First-principles data

r²SCAN predicts that ZrNi4Al3 (space group R-3m, rhombohedral) has an imaginary dielectric function ε2 (interband only) at 0.5 eV of 113, an imaginary dielectric function ε2 (interband only) at 0.75 eV of 50, an imaginary dielectric function ε2 (interband only) at 1 eV of 29, an imaginary dielectric function ε2 (interband only) at 1.25 eV of 20, an imaginary dielectric function ε2 (interband only) at 1.5 eV of 15 and an imaginary dielectric function ε2 (interband only) at 2 eV of 14.